First-principles data

Within HSE06 hybrid DFT, the P_Si–Va_N center in beta-Si3N4 (charge +1, spin 1/2, on the N site with 3 Si at a mean 1.74 Å, about C1 symmetry, nucleus: N with 1 P at 1.68 Å and 2 Si at 1.76 to 1.77 Å, 1.68 Å from the atom with the most spin) (remark: this charge is never the stable one) is found to have a principal ¹⁴N hyperfine value (smallest in size) of 7.27 MHz, a principal ¹⁴N hyperfine value (middle in size) of 7.39 MHz, a principal ¹⁴N hyperfine value (largest in size) of 19.6 MHz and a core-polarization part of the isotropic ¹⁴N hyperfine coupling of -3.79 MHz.
Within HSE06 hybrid DFT, Si on N's site in wurtzite GaN [P63mc] (charge 0, spin 1/2, about C1 symmetry, nucleus: N with 4 Ga at 1.93 to 1.97 Å, 3.26 Å from the atom with the most spin) is found to have a principal ¹⁴N hyperfine value (smallest in size) of 8.03 MHz, a principal ¹⁴N hyperfine value (middle in size) of 8.09 MHz, a principal ¹⁴N hyperfine value (largest in size) of 19.7 MHz and a core-polarization part of the isotropic ¹⁴N hyperfine coupling of -3.74 MHz.
Within HSE06 hybrid DFT, C_Al in w-AlN (charge +2, spin 1/2, about Cs symmetry, nucleus: N with 3 Al at 1.88 to 1.90 Å, with the most spin) is found to have a principal ¹⁴N hyperfine value (smallest in size) of -13.1 MHz, a principal ¹⁴N hyperfine value (middle in size) of -13.3 MHz, a principal ¹⁴N hyperfine value (largest in size) of 99.6 MHz and a core-polarization part of the isotropic ¹⁴N hyperfine coupling of -37.2 MHz.